Crystal & System & Functional & Aluminum-27 nuclear quadrupole coupling eQV_zz/h [MHz] & Spin density integrated over the atom's Voronoi cell [electrons] \\
\hline
aluminum nitride & O$_{\mathrm{N}}$–Ca$_{\mathrm{Al}}$, charge +1, spin 1/2, about C1 symmetry, nucleus: Al with 4 N at 1.86 to 1.94 Å, 1.94 Å from the atom with the most spin & PBEsol on HSE06 geometries & 7.70 & 0.001 \\